[PBEsol on HSE06 geometries] 4H-carborundum, C-vacancy pair (C_Si–V_Si), 4H polytype, charge -2, spin 1, on the hexagonal site of Si and the quasi-cubic site of Si, about C1 symmetry, nucleus: C with 4 Si at 1.87 to 1.90 Å, 2.92 Å from the atom with the most spin, mean of 2 alike: isotropic ¹³C hyperfine coupling constant = 10.0 MHz, anisotropic ¹³C HFC A_aniso (A∥ = A_iso + 2A_aniso) = 1.84 MHz, spin-up minus spin-down electron count in the atom's Voronoi cell = 0.035 electrons